We ran r²SCAN on HSE06 geometries on N on O's site next to N on O's site in HfSiO4 (I41/amd) (charge -1, spin 1/2, about C1 symmetry, nucleus: N with 1 Si at 1.70 Å and 2 Hf at 2.14 to 2.24 Å, part of the defect and with the most spin) (remark: this charge is never the stable one) and found that its ¹⁴N quadrupole coupling constant e²qQ/h is 5.08 MHz and its atomic spin population (Voronoi partitioning) is 0.718 electrons. When the N_Ge-V_Ge complex in diamond-cubic germanium (at the measured lattice, charge -2, spin 1/2, about Cs symmetry, nucleus: N with 3 Ge at 1.94 to 1.95 Å, part of the defect, 4.18 Å from the atom with the most spin) is calculated with r²SCAN on HSE06 geometries (remark: probably depends on the cell's size; sensitive to the k-mesh), the ¹⁴N quadrupole coupling constant e²qQ/h is -4.57 MHz and the atomic spin population (Voronoi partitioning) is 0.005 electrons. When the C_N-Li_Al complex in wurtzite aluminum nitride (charge 0, spin 1/2, about Cs symmetry, nucleus: N with 4 Al at 1.88 to 1.92 Å, 3.3 Å from the atom with the most spin, mean of 2 alike) is calculated with DFT-HSE06 (remark: this charge is never the stable one; the sign means little, as η is near 1), the ¹⁴N quadrupole coupling constant e²qQ/h is -0.51 MHz and the quadrupolar asymmetry parameter η_Q is 0.99. We ran DFT-HSE06 on the C_Si-Hf_Si complex in β-silicon nitride (charge -1, spin 1/2, about Cs symmetry, nucleus: N with 1 C at 1.46 Å and 2 Si at 1.74 to 1.78 Å, 1.46 Å from the atom with the most spin, mean of 2 alike) (remark: the sign means little, as η is near 1) and found that its ¹⁴N quadrupole coupling constant e²qQ/h is -3.35 MHz and its quadrupolar asymmetry parameter η_Q is 0.95. When N on O's site next to N on O's site in anatase TiO2 (I41/amd) (charge -1, spin 1/2, about C1 symmetry, nucleus: N with 3 Ti at 1.87 to 1.92 Å, part of the defect, 2.7 Å from the atom with the most spin) is calculated with r²SCAN on HSE06 geometries (remark: this charge is never the stable one), the ¹⁴N quadrupole coupling constant e²qQ/h is 1.93 MHz and the atomic spin population (Voronoi partitioning) is 0.124 electrons. We ran r²SCAN on HSE06 geometries on the C_B-V_N complex in h-boron nitride (No. 194) (at the measured lattice, charge -1, spin 1/2, about C1 symmetry, nucleus: N with 2 B at 1.47 to 1.56 Å and 1 C at 1.60 Å, 1.6 Å from the atom with the most spin) (remark: this charge is never the stable one) and found that its ¹⁴N quadrupole coupling constant e²qQ/h is 3.47 MHz and its atomic spin population (Voronoi partitioning) is 0.043 electrons.